DFT results

Q: What does PET-MAD-S 1.6 (machine-learned potential) give for the Cl$_{2}$F$_{2}$Fr$_{2}$Hg (0 0 1) surface (No. 139) (slab thickness = 8.0 Å)?
A: The E$_{surf}$ is 0.10 J/m².

Q: What does DFT-r2SCAN give for the BiCuMnSe$_{3}$ (0 1 0) surface (No. 11) (slab thickness = 7.8 Å) (remark: not the ground state)?
A: The E$_{surf}$ is 0.21 J/m².